Calculated properties

Within HSE06 hybrid DFT, Pb₂Zr₃O₈ [C2/m, monoclinic] ((010) biaxial strain, ε = +0.5%) is found to have a calculated smallest direct gap of 4.702 eV, an energy relative to the unstrained cell of 0.124 meV/atom and a mean in-plane stress, positive in tension of 0.537 GPa.
Within r2SCAN meta-GGA, ZrV₂S [Cmcm, orthorhombic] is found to have an elastic Debye temperature of 552.3 K.
Within HSE06 hybrid DFT, Zn₇HgSe₇Te [P3m1, trigonal] (-2% axial strain in the [0001] direction) is found to have a lattice constant a of 4.124 Å, a lattice constant c of 26.48 Å, a density of 5.700 g/cm³, a mean distance to the nearest neighbour of 2.475 Å, a shortest distance from Zn to its first shell of neighbours of 2.442 Å and a longest distance from Zn to its first shell of neighbours of 2.631 Å.
Within GGA-PBEsol, Cu₂InAlO₄ [P2/m, monoclinic] (1.5 GPa) is found to have a hole mass (harmonic mean over directions) of 1.125 m_e.
CBr₄N₂S₃ [Pna2₁, orthorhombic] was studied in r2SCAN+D3(BJ) (remark: doubtful), where its mean electron mass equals 5.99 electron masses.
Sr₂Mg₂ZnHg₃Si₄ [P1, triclinic] was studied in BEEF-vdW, where its calculated band gap equals 0.00 eV.
Within PET-OMat-S (machine-learned potential), Sc2PBi [P63/mmc] (remark: without LO-TO splitting) is found to have a top optical phonon of 321 cm⁻¹.
Au5Zn3 [P4/mmm] (at 5 GPa) was studied in HISS, where its calculated band gap equals 0.00 eV.
Within HSE06 hybrid DFT, Co₅Al [P4/mmm, tetragonal] is found to have a density of states within about 0.2 eV of the Fermi level of 0.372 states/eV per atom, a spin polarisation near the Fermi level of -39.12 % and a largest spin moment on one atom of 2.225 μB.
BaMg₃Ge₈O₂₀ [Pm, monoclinic] was studied in DFT-LDA (remark: doubtful: it includes the strain energy of another functional's geometry), where its energy of formation equals -2.24 eV per atom.
rock-salt ZnO [Fm-3m] (-0.5% uniaxial strain along [111]) was studied in PBEsol+D3(BJ), where its energy relative to the unstrained cell equals 0.182 meV/atom and its uniaxial stress, positive in tension equals -1.104 GPa.
Ta₂SnO₆ [C2/m, monoclinic] ((001) biaxial strain, ε = -2.4%) was studied in MACE-MPA-0 (machine-learned potential), where its energy relative to the unstrained cell equals 11.33 meV/atom and its mean in-plane stress, positive in tension equals -5.096 GPa.
Within r2SCAN meta-GGA, MoCuO₄ [Cmmm, orthorhombic] is found to have a longitudinal speed of sound in a polycrystal of 5.959 km/s, a transverse speed of sound in a polycrystal of 3.367 km/s and an elastic Debye temperature of 499.3 K.
Sr2RuFeS6 [C2/m] was studied in r2SCAN meta-GGA, where its density of states within about 0.2 eV of the Fermi level equals 0.606 states/eV per atom, its spin polarisation near the Fermi level equals -22.71 % and its largest spin moment on one atom equals 3.301 μB.
PoCl₂ [P4/mmm, tetragonal] (Pmmm prior to relaxation) was studied in HSE06 hybrid DFT, where its calculated band gap equals 0.00 eV.
Mg₂TiSiN₄ [Pmn2₁, orthorhombic] was studied in HSE06 hybrid DFT, where its volume equals 11.4 Å³ per atom.
MnGaGe [P4/nmm, tetragonal] (antiferromagnetic order between adjacent (100) planes) was studied in r2SCAN meta-GGA, where its volume equals 16.2 Å³ per atom.
Within TPSSh, MgAg₂SnSe₄ [I4̄2m, tetragonal] ((110) biaxial strain, ε = -1.5%) is found to have a calculated smallest direct gap of 0.844 eV.
Within MACE-MPA-0 (machine-learned potential), LaIrSbO6 [P312] (-3% biaxial strain in the (0001) plane) is found to have an energy relative to the unstrained cell of 15.51 meV/atom and a mean in-plane stress, positive in tension of -5.963 GPa.
Within SCAN, Y₂WMoSi₂C [Cm, monoclinic] (-2% axial strain in the [001] direction) is found to have a density of states within about 0.2 eV of the Fermi level of 0.244 states/eV per atom.
Ti₄O₅ [I4/m, tetragonal] (+3% axial strain in the [001] direction) was studied in r2SCAN meta-GGA, where its lattice constant a equals 6.560 Å, its lattice constant c equals 4.268 Å, its density equals 4.909 g/cm³, its mean distance to the nearest neighbour equals 2.029 Å, its shortest distance from O to its first shell of neighbours equals 1.999 Å and its longest distance from O to its first shell of neighbours equals 2.142 Å. Experimentally, unstrained TiO1.25 (I4/m) has a = 6.594 Å (ordered tetragonal superstructure, long annealed at 700 and 400 C).
Within AM05, RbCaSbBr₆ [P3̄1m, trigonal] is found to have a volume of 39.5 Å³ per atom.
NbAs [I4₁md, tetragonal] (uniaxial ε_[110] = -2.25%, ε_⊥ = 0) was studied in HSE06 hybrid DFT, where its energy relative to the unstrained cell equals 12.18 meV/atom and its uniaxial stress, positive in tension equals -10.38 GPa.
Pt₃IrGe₄ [C2/m, monoclinic] was studied in GGA-PBEsol, where its bulk modulus equals 174 GPa.
WV₂CN₂ [I4/mmm, tetragonal] was studied in DFT-LDA, where its density of states within about 0.4 eV of the Fermi level equals 0.781 states/eV per atom.
Within rev-vdW-DF2, HfPt₂S₂Se₄ [P3m1, trigonal] ((0001) biaxial strain, ε = -1.6%) is found to have a volume of 21.5 Å³ per atom.
Within GGA-PBEsol, PrAgAl₃ [I4mm, tetragonal] is found to have a spin polarisation near the Fermi level of 81.89 % and a largest spin moment on one atom of 2.092 μB.
Ba2SrUO6 [Fm-3m] was studied in HSE06+BSE (remark: doubtful), where its binding energy of the lowest direct exciton equals 1.772 eV.
Within r2SCAN meta-GGA, AgTlO2 [R-3m] (+1.2% biaxial strain in the (11-20) plane) is found to have a density of states within about 0.2 eV of the Fermi level of 0.219 states/eV per atom, a mean Fermi velocity of 2.135 10⁵ m/s, an energy relative to the unstrained cell of 2.523 meV/atom and a mean in-plane stress, positive in tension of 2.197 GPa.
Rb₂UBr₆ [Fm3̄m, cubic] ((001) biaxial strain, ε = +4.5%) was studied in v2-sregTM, where its largest spin moment on one atom equals 2.096 μB.
Within EV93, Sn₃Ge₆C [R3m, rhombohedral] is found to have a density of states within about 0.2 eV of the Fermi level of 0.229 states/eV per atom.
RbIBr₂ [R3̄m, rhombohedral] (in the KIBr₂ lattice) was studied in PBEsol+D3, where its mean electron mass equals 0.68 electron masses.